DFT results

Calculations on the (110) surface plane of beta-tin Si (8.5 Å thick film) with GGA-PBE (remark: doubtful: the k-mesh, or the interpolation on it, may be too coarse) yield a density of electronic states g(E) within roughly 0.2 eV on either side of the Fermi level of 0.476 states/eV per atom.

Calculations on orthorhombic W2MoSi6 (C222) with GGA-PBEsol (remark: without LO-TO splitting) yield a top zone-centre optical mode of 422 cm^-1.